HSE06 run on N_O with an additional H near the a-SiO2/a-InGaZnO4 interface, model 2, distance from interface 1 into the amorphous InGaZnO4: 1.5 Å (remark: one site in one model; includes a wider rearrangement of the stack; a lower state of another sort isn't counted; an unsure charge correction; the passivant doesn't stay bonded at the defect; not checked against measurements) finished: H binding energy at fixed charge state q = +5 (free-atom reference, positive = bound) = 3.55 eV